Calculated properties

With r²SCAN, we obtain for the (331) surface of Nb2Al3 (Fdd2) a specific surface energy of 2.02 J/m^2.